Calculated properties

SnSSe [P3m1, no. 156], neutral selenium-on-sulfur antisite (site 3 of 4), 36-atom host supercell / r2SCAN+D3(BJ) (remark: doubtful: the result may have an error that comes from the set-up or the analysis) / mean outward shift of the defect site's first shell of neighbours 0.040 Å
Ag<sub>2</sub>Se [Pnma, no. 62], (001) slab, 13.8 Å thick film / PBEsol / ionization energy 5.23 eV
Zn3SSe2 [P3m1], neutral H interstitial, 36-atom cell / r2SCAN+D4 / net spin moment of the cell 1 μB / largest spin moment on one atom 0.153 μB
Tl3BO3 [P63/m], neutral Tl vacancy, 28-atom cell / r2SCAN / mean outward shift of the defect site's first shell of neighbours 0.159 Å / largest shift of a host atom 0.280 Å
Na<sub>3</sub>TaS<sub>4</sub> [I-42m, no. 121] / WC / electron effective mass 1.07 electron masses
TiCoSi [P-62m], V substituting for Ti, 1 in 9 / PBEsol / density of states within about 0.4 eV of the Fermi level 0.749 states/eV per atom / spin polarisation near the Fermi level 3.66 % / net spin moment of the cell 1.42 μB / largest spin moment on one atom 0.551 μB
Co<sub>2</sub>PtNiAl<sub>4</sub> [R-3m, no. 166] / r2SCAN / density of states within about 0.4 eV of the Fermi level 0.230 states/eV per atom / spin polarisation near the Fermi level 34.22 % / largest spin moment on one atom 1.214 μB
Zr2PtSi2 [Immm], neutral Zr-on-Si antisite, 35-atom cell / r2SCAN / density of states within about 0.4 eV of the Fermi level 0.503 states/eV per atom
In<sub>6</sub>GaAs<sub>7</sub> [Cm, no. 8], substitutional tellurium on the arsenic site (site 3 of 7), 1-in-21 replacement / PBEsol (remark: doubtful) / substitution energy 0.14 eV
BaCaCdAsBi [Cmc21] / PET-OMAD-S (machine-learned potential) / shear modulus (Hill average) 21.50 GPa / Young's modulus (Hill average) 54.11 GPa / Poisson's ratio (Hill average) 0.258 / longitudinal speed of sound in a polycrystal 3.254 km/s / transverse speed of sound in a polycrystal 1.857 km/s / elastic Debye temperature 196.5 K
Ga<sub>4</sub>Al<sub>3</sub>As<sub>7</sub> [C2, no. 5], neutral aluminum vacancy (site 1 of 2), 28-atom host supercell / HSE06 / calculated widest gap near the Fermi level 1.468 eV / calculated gap between filled and empty levels 0.000 eV
MgPdF<sub>6</sub> [R-3, no. 148] / SG4 (remark: doubtful: it includes the strain energy of another functional's geometry) / formation energy -2.05 eV per atom